Formula	Symmetry	Case	Method	Remark	Electron-phonon coupling strength λ	Electronic mean free path at T = 300 K [nm]	observed
Al4NbTa	F-43m	lattice parameters set to ZrNbAl4 values	r2SCAN	-	0.864	2.889	-
Be (beryllium)	P63/mmc	+1.8% shear, axes [0001] and [11-20]	r2SCAN	-	0.177	62.67	unstrained Be (P63/mmc): electron–phonon coupling constant = 0.23 (by McMillan's formula, from measured Tc with mu* = 0.13)
BaSr	Fd-3m	-	PBEsol	-	0.481	5.297	-
MnP-type NiSi	Pnma	+1.5% biaxial strain in the (001) plane	r2SCAN	-	0.227	14.50	-
BaScO3	Pm-3m	-	r2SCAN	-	0.315	3.234	-
MoTi3N2	Imm2	-	r2SCAN	-	0.721	1.924	-
VZrHf2N4	Pmm2	lattice parameters set to Hf2ZrTaN4 values	r2SCAN	-	0.849	1.970	-
NbWC2	Amm2	lattice parameters set to WMoC2 values	r2SCAN	-	0.677	3.708	-
InZnSc2	Fm-3m	-	r2SCAN	-	0.204	6.326	-
Al4TaHf	F-43m	lattice parameters set to HfZrAl4 values	r2SCAN	-	0.377	6.978	-
CuPdScMg	F-43m	-	r2SCAN	-	0.384	7.464	-
NbHfK2O6	Fm-3m	-	PBEsol	doubtful	0.135	5.985	-
NbZr3C2N2	Cmmm	on the lattice of HfZr3C2N2	r2SCAN	-	0.760	4.142	-
Al3RhRu2	Cmmm	-	PBEsol	-	0.286	10.93	-
ZrCu5	F-43m	-	PBEsol	-	0.480	3.358	-
Hf2Ti2CN2	Imm2	-	r2SCAN	-	0.748	3.006	-